[DFT-HSE06] LaScTeO6 (P312, trigonal): atomic volume = 14.0 Å³ per atom
[DFT-PBE] Pa2U2Sb3 (P-4m2, tetragonal): atomic volume = 28.7 Å³ per atom